Computed values

We ran SOGGA on a neutral missing Rh atom (V_Rh) (site 3 of 3) in Pt2Rh5 in I4/mmm (periodic cell with 35 atoms) and found that its density of states within about 0.4 eV of the Fermi energy is 1.460 states/eV per atom.

When the (100) Mn2La3N5 surface in Immm (3.6 Å thick film) is calculated with DFT-PBEsol (remark: not the ground state), the γ_surf is 1.1 J/m2.

When Cd substituting for Au (Cd_Au) in AuNi4Tm in F-43m (1 in every 4 substituted) is calculated with DFT-PBEsol, the length of lattice vector a is 6.856 angstrom, the mean dopant-site bond length (CN = 16) is 2.882 angstrom and the ΔV_atom/V_atom is 0.552 %.

We ran SevenNet-0 (machine-learned potential) on a neutral Nd vacancy in NdIrSi3 in I4mm (25-atom cell, from the pure elements) and found that its E_form is 3.5 eV.

When the (11-20) Pb3MgS4 surface in R-3m (6.1 Å thick film) is calculated with DFT (LDA), the calculated lowest direct band-gap energy E_dir is 0.322 eV.

We ran BEEF-vdW on Nb4TaGe3 in I4/mcm and found that its density of states within about 0.4 eV of the Fermi energy is 0.554 states/eV per atom.

We ran PET-OMat-S (machine-learned potential) on the (110) AlNiIrZr surface in F-43m (8.8 Å thick film) and found that its γ_surf is 1.5 J/m2.

When Al3ZnRu2 in P4/mmm is calculated with PET-MAD-S 1.6 (machine-learned potential) (remark: without LO-TO splitting), the highest optical phonon frequency at Γ is 419 cm-1.

When neutral In on the Y site (In_Y) in InSc2YN4 in P2/m (periodic cell with 32 atoms) is calculated with DFT-r2SCAN, the average outward displacement of the defect's nearest neighbors is -0.017 angstrom and the maximum displacement of a host atom from its unrelaxed position is 0.047 angstrom.

When an ultrathin sheet of Sb2S2Te in R3m (layer count 3) is calculated with PBEsol+D3(BJ) (remark: doubtful), the work function Φ is 4.0 eV.

We ran PET-OMat-S (machine-learned potential) on Nb3VAu2 in Amm2 and found that its cell volume per atom is 17 Å³/atom.

We ran DFT-r2SCAN on Ni7Cr in P-6m2 and found that its density of states within about 0.4 eV of the Fermi energy is 1.304 states/eV per atom, its spin polarisation near the Fermi level is -32.24 % and its largest on-site spin moment is 2.663 Bohr magnetons.

When a neutral Au-on-Sc antisite (6-fold site) in Sc3AuO6 in P-1 (30-atom cell) is calculated with mTASK (remark: doubtful), the calculated widest band gap in the vicinity of the Fermi level is 1.954 eV.

We ran DFT-HSE06 on a neutral Si vacancy in SrRh2SiAs in I4mm (25-atom cell, from the pure elements) (remark: doubtful: it includes the strain energy of another functional's geometry) and found that its E_form is 2.1 eV.

When Sb substituting for Sn (Sb_Sn) in Sn3Au4 in I-43d (1 in every 12 substituted) is calculated with TM (remark: doubtful: it includes the strain energy of another functional's geometry), the substitution energy is 0.4 eV.

We ran vdW-DF on GaV2C MAX phase and found that its density of states within about 0.4 eV of the Fermi energy is 0.591 states/eV per atom.

We ran DFT-r2SCAN on Pb2LiNaS3 in Cm and found that its bulk modulus is 24 GPa.

When the (100) Ga3N2P surface in Imm2 (8.5 Å thick film) is calculated with DFT-PBEsol, the electron affinity is 4.1 eV.

When a neutral Co-on-Si antisite in Y3CoAl3Si2 in P31m (27-atom cell) is calculated with DFT-PBEsol, the density of states within about 0.4 eV of the Fermi energy is 0.457 states/eV per atom.

When the (110) Mn5Nb4Zr surface in P4/mmm (8.6 Å thick film) is calculated with MS-PBEl, the magnetic moment is 0.4 μB/atom.

We ran DFT-PBEsol on Ir2Tm in Fd-3m and found that its length of lattice vector a is 7.458 angstrom. Experiment gives Ir2Tm (Fd-3m) a = 7.478 Å (MgCu2 type (C15)).

When Se substituting for S in Y8CTe3S3 in R-3m (1 in 6) is calculated with GAM (remark: doubtful: it includes the strain energy of another functional's geometry), the substitution energy is 0.7 eV.

We ran r²SCAN+rVV10 on a neutral missing F atom (V_F) (site 2 of 3) in Ruddlesden-Popper Ni2K3F7 (periodic cell with 24 atoms) (remark: not the ground state) and found that its total magnetic moment per cell is 7 Bohr magnetons and its largest on-site spin moment is 1.770 Bohr magnetons.

When Ag substituting for Hf (Ag_Hf) (8-fold site) in Hf5Ge3 in P6_3/mcm (1 in every 20 substituted) is calculated with rSCAN, the density of states within about 0.4 eV of the Fermi energy is 0.496 states/eV per atom.